formula & symmetry & system & method & remark & result \\
\hline
AgAl$_{7}$ & Fm$\bar{3}$m, cubic & Zn-on-Al substitution (next to 2 Ag and 10 Al), site fraction 1/28 & DFT-HSE06 & - & substitution energy 0.1 eV \\
FeRh$_{2}$S$_{4}$ & I4$_{1}$/amd, tetragonal & neutral Rh vacancy, 28-atom supercell & DFT-PBEsol & - & electronic density of states near the Fermi level (within about 0.4 eV) 0.589 states/eV per atom \\
Sc$_{8}$Se$_{3}$S$_{4}$ & C2/m, monoclinic & N-on-S substitution (site 3 of 3), site fraction 1/8 & DFT-r2SCAN & - & electronic density of states near the Fermi level (within about 0.4 eV) 0.489 states/eV per atom \\
Ti$_{2}$Ir$_{6}$B & Fm$\bar{3}$m, cubic & Nb-on-Ti substitution, site fraction 1/8 & DFT-HSE06 & - & electronic density of states near the Fermi level (within about 0.4 eV) 0.301 states/eV per atom \\
GeSiC(1 1 0) surface & I4$_{1}$md, tetragonal & 7.1 Å slab & WC & doubtful: it includes the strain energy of another functional's geometry & surface energy σ 1.2 J m⁻² \\
CaRhBi(1 0 0) surface & Pnma, orthorhombic & 7.3 Å slab & DFT-PBEsol & - & electronic density of states near the Fermi level (within about 0.2 eV) 0.534 states/eV per atom \\
Pb$_{4}$GeTe$_{5}$(11$\bar{2}$0) surface & R$\bar{3}$m, rhombohedral & 6.7 Å slab & DFT-PBEsol & doubtful & electron work function 4.4 eV \\
CrBO$_{4}$ & I$\bar{4}$, tetragonal & neutral Cr vacancy, 30-atom supercell & DFT-r2SCAN & - & net magnetic moment of the simulation cell (spin only) 3.001 Bohr magnetons; maximum local spin moment 0.913 Bohr magnetons \\
C15 TiCr$_{2}$ & - & Ru-on-Cr substitution, site fraction 1/16 & DFT-r2SCAN & - & a 6.830 Å; mean dopant–neighbour distance over the 6 closest atoms 2.471 Å; per-atom volume change ΔV/V$_{0}$ 0.967 % \\
Mn3Si & Fm-3m & Cr substituting for Si, 1 in 8 & SOGGA & doubtful: it includes the strain energy of another functional's geometry & substitution energy 15.4 eV \\
ordered Nb$_{3}$Al$_{0.5}$Ga$_{0.5}$ & Pm$\bar{3}$, cubic & - & DFT (LDA) & doubtful: it includes the strain energy of another functional's geometry & energy relative to the composition-weighted average of Nb$_{3}$Al and Nb$_{3}$Ga in their Pm$\bar{3}$n forms -3.614 meV atom⁻¹ \\
La$_{3}$GaO(1 1 0) surface & P4/mmm, tetragonal & 8.0 Å slab & DFT-HSE06 & - & calculated bandgap 0.0 eV \\
Sc2Ti2CBi2 & I4/mmm & (001) surface, 22.3 Å film & DFT-PBEsol & - & electronic density of states near the Fermi level (within about 0.2 eV) 0.708 states/eV per atom \\
CrPdAs(10$\bar{1}$0) surface & P$\bar{6}$2m, hexagonal & 16.8 Å slab & DFT-r2SCAN & - & electron work function 4.7 eV \\
LaPdGaAl & R3m, rhombohedral & - & OFR2 & doubtful: it includes the strain energy of another functional's geometry & formation enthalpy -0.7 eV per atom \\
Mn$_{2}$Ge & P6$_{3}$/mmc, hexagonal & - & DFT-PBEsol & - & electronic density of states near the Fermi level (within about 0.4 eV) 0.958 states/eV per atom; spin polarization near the Fermi level -12.04 %; maximum local spin moment 2.151 Bohr magnetons \\